Simulation summary

GGA-PBE run on Rh (111) surface, 6.6 Å thick film finished: nearest-neighbor distance averaged over all atoms = 2.658 Å, z_max − z_min of the slab's atomic positions = 4.300 Å, shortest interatomic distance d_min = 2.658 Å